Computed values

Compound	Space group	System	Method	Remark	Result
cubic Mg<sub>4</sub>SrK	F-43m	-	SCAN	-	ΔH<sub>f</sub> 0.05 eV atom⁻¹
trigonal Cd<sub>3</sub>MgS<sub>3</sub>Se	P3m1	at 1 GPa	DSH	-	computed lowest direct bandgap 2.671 eV
Ca2RhAuN	P4/mmm	-	LDA	-	electronic DOS in a window of about ±0.2 eV centered on the Fermi energy 0.373 states/eV per atom
D022-GaMn<sub>3</sub>	I4/mmm	+2% uniaxial strain along [001], other dimensions held	PET-OMat-S (machine-learned potential)	without LO-TO splitting	highest phonon wavenumber at q = 0 (without LO–TO splitting) 252 cm-1